First-principles data

a 2-atom Ru cluster on chlorinated monoclinic HfO2(-111), with 2.3 terminal Cl and 6.9 bridging Cl per nm² (most stable isomer identified, with any surface reaction) was studied in HSE06+D3(BJ)//r2SCAN+rVV10 (remark: the same calculation in r2SCAN+rVV10 missed its lab check; may include a change of the surface itself; it reacts with the surface, and a lower structure may well be missing), where its island binding energy per atom with respect to well-separated adatoms (> 0 if bound) equals 0.02 eV and its Eb = (E_slab + n E_atom − E_cluster/slab)/n equals 3.33 eV.
Ge on Al's site next to a vacancy of Al in wurtzite AlN (P63mc) (in the lowest form on its migration path) was studied in PBEsol (remark: a rival form or path lies close; not checked against measurements), where its relaxation volume ΔV_rel of the -2 charge state, Fermi energy at the valence band edge equals 5.2 Å3 and its charge-state -2 relaxation volume, Fermi level pinned to the conduction band edge equals -8.0 Å3.
Within r2SCAN ΔSCF, a Ga atom (with a share of the trapped electrons; neighbours O at 1.84, 1.84, 1.86 and 1.89 Å; nearest metal Ga at 2.70 Å; 2.25 Å from the defect) at an O vacancy (charge 0; the missing O was bonded to 1 In, 1 Ga and 2 Zn; nearest metals In at 1.9 Å, Zn at 2.0 Å, Zn at 2.2 Å, Ga at 2.3 Å and Zn at 3.6 Å) in amorphous InGaZnO4 of low density (5.53 g/cm³) (remark: not checked against measurements; a learned potential made the glass) is found to have a XPS chemical shift ΔEb of the Ga 2p level relative to its mean in the defect-free film of -0.07 eV.
Within HSE06, Re on Si's site in beta-Si3N4 (P63/m) (in its lowest form at each charge) (remark: not checked against measurements) is found to have a defect relaxation volume for q = 0 of 7.7 Å3.
Within rev-vdW-DF2//r2SCAN+rVV10, the reaction Ru(dmbd)(CO)3 → C9H9O3Ru* + H* (by C-H scission; Ru(dmbd)(CO)3 = tricarbonyl(2,3-dimethylbutadiene)ruthenium) on clean ruthenium (0001) surface (supercell area of 1.01 nm²) (remark: not checked against measurements; other bonds change too) is found to have a reaction energy to the adsorbed products relative to the separated reactants (annealed surface) of -4.11 eV.
Within ωB97M-V//ωB97X-D3(BJ), gaseous SnMe(NH2) (name: amido(methyl)tin) is found to have a Sn 5p character of the orbital vacated on vertical ionization of 39 %, a C 2p character of the orbital vacated on vertical ionization of 25 %, a Sn 5s character of the orbital vacated on vertical ionization of 24 %, a H 1s character of the orbital vacated on vertical ionization of 5 % and an RMS radius of the orbital vacated by vertical ionization of 1.9 Å.
Within HSE06 ΔSCF on r2SCAN geometries, a F substitutional on N adjacent to a Ga vacancy defect in gallium mononitride (charge -1, atom: N with 3 Ga at 1.85 to 1.86 Å, 2.1 Å from the defect) (remark: such values missed their lab check) is found to have a binding-energy shift of the N 1s photoemission peak from its position in the defect-free material of -1.93 eV.
Within LDA, yttrium-doped HfO₂, monoclinic P21/c polymorph, 6.25% cation-site substitution, 1.56% of O sites vacant as compensation (coherent with the (001) plane of the polar phase at +2% biaxial strain, in its own most stable orientation, one SQS supercell (Hf₃₀Y₂O₆₃)) (remark: not checked against measurements) is found to have a pseudocubic short-axis length of 5.092 Å, an intermediate pseudocubic lattice parameter of 5.092 Å and a largest pseudocubic lattice parameter of 5.298 Å.